DFT results

phosphosilicate glass with one P to eight Si (modelled as Si32P4O74), one NO molecule by r²SCAN on r²SCAN+rVV10 geometries (remark: not checked against measurements; the glass is a bond-switching model; the search can miss sites where the gas takes an electron or reacts) -> 5-cell median of the bottleneck energy on the easiest permeation path through the glass, relative to the permeant in vacuum 0.79 eV, 5-cell median of the bottleneck energy on the easiest diffusion path through the glass, relative to the most stable site 0.92 eV